Calculated properties

Task: estimate the HSE06 without dispersion (on r2SCAN+D3's structures) result for Ga₄SSe₃ (P6̄m2) (scheme: MBD-FI, parts: layers).
Answer: E_exf (HSE06, no dispersion) -2.1 meV/Å^2